Simulation summary

| Formula | Space group | Case | Method | Remark | Result |
|---|---|---|---|---|---|
| PdCr2O6 | P2/m | (10-1) surface | r2SCAN meta-GGA | - | WF 6.71 eV |
| Mo3Ga3Ge2As | C2, #5 | - | r2SCAN+rVV10 | - | E_form -0.19 eV per atom |
| Ti2TaNbC4 | P2/c | (10-1) surface | r2SCAN meta-GGA | - | specific surface energy 1.69 J m-2 |
| ScHfN2 | P-3m1 | (01-13) surface | r2SCAN meta-GGA | - | WF 2.98 eV |
| LiRh3Au4In8 | Pm-3m, #221 | - | r2SCAN meta-GGA | - | cell volume per atom 18.1 Å³ per atom |
| SrThPt4 | F-43m | - | r2SCAN meta-GGA | - | cell volume per atom 19.7 Å³ per atom |
| (001) K2Zr2SnO7 surface | Pnma, #62 | - | r2SCAN meta-GGA | - | ionisation energy 5.50 eV |
| (0001) Li24CuZn7P4 surface | P3m1, #156 | - | r2SCAN meta-GGA | on the second side of (0001), next to Li and Zn | kinetic barrier to dissociation of surface-bound N2 with the r2SCAN meta-GGA 0.82 eV |
| Cs2Pd9Pt4Rh2Te30 | P-3, #147 | - | r2SCAN+rVV10 | - | mass density 7.33 g/cm^3; decomposition energy (negative if stable) 62 meV atom⁻¹; cohesive energy (E_coh) 3.65 eV per atom; N(EF) 0.32 per eV per atom |
| Hf2TiCo2Hg2 | I4/mmm, #139 | - | r2SCAN meta-GGA | - | total magnetic moment per atom 0.29 Bohr magnetons per atom |
| Ti2GeO6 | Pbcn | - | r2SCAN meta-GGA | - | bulk modulus B 243 GPa |
| Mn2Fe21B6 | Fm-3m, #225 | - | r2SCAN meta-GGA | - | cell volume per atom 10.5 Å³ per atom |
| Zr3Sn7O20 | P2/c, #13 | - | HSE06 hybrid DFT | - | calculated bandgap 4.13 eV |
| Pt2SnBi | Pmmn, #59 | - | r2SCAN+rVV10 | - | E_form -0.44 eV per atom |
| Sr2CeZrO6 | R3 | - | r2SCAN meta-GGA | - | cell volume per atom 15.9 Å³ per atom |
| Zn2Ti5O12 | C2/m, #12 | - | r2SCAN meta-GGA | - | cell volume per atom 11.4 Å³ per atom |